{"formula": "ordered Ga0.2Al0.8Sb", "sg": "Imm2", "case": "(1 0 0) facet, film thickness 8.7 Å", "xc": "PET-MAD-S 1.6 (machine-learned potential)", "surface energy [J/m^2]": 0.65}
{"formula": "PbSn4Se5", "sg": "I4/mmm", "case": "(1 1 0) facet, film thickness 9.0 Å", "xc": "GGA-PBEsol", "nearest-neighbor distance averaged over all atoms [Å]": 2.909, "geometric slab thickness excluding atomic radii [Å]": 5.994, "shortest interatomic distance [Å]": 2.869}
{"formula": "MnFe6", "sg": "C2/m", "xc": "GGA-PBE", "lattice parameter a [Å]": 8.985, "lattice parameter b [Å]": 2.825, "c lattice constant [Å]": 6.364, "density [g/cc]": 8.101, "nearest-neighbor distance averaged over all atoms [Å]": 2.449, "lattice angle β of the conventional cell [degrees]": 98.11}
{"formula": "Ca2F3Cl", "sg": "R3m", "case": "(11-20) facet, film thickness 3.9 Å", "xc": "WC", "ionization energy [eV]": 6.74}
{"formula": "Mg2Mn2N", "sg": "Cmmm", "xc": "GGA-PBEsol", "N(E) within ~0.4 eV of EF [states/eV per atom]": 0.692, "largest local magnetic moment (spin contribution) [Bohr magnetons]": 3.828}
{"formula": "chalcopyrite ZnGeP2", "xc": "GGA-PBE", "remark": "doubtful", "conduction-band effective mass [mₑ]": 0.22}
{"formula": "CuAl5", "sg": "P2/m", "case": "(0 0 1) facet, film thickness 13.3 Å", "xc": "LDA", "N(E) within ~0.2 eV of EF [states/eV per atom]": 0.384}
{"formula": "Cd2ZnTe3", "sg": "I-4m2", "case": "(1 0 0) facet, film thickness 4.5 Å", "xc": "GGA-PBEsol", "CBM depth below vacuum [eV]": 3.32}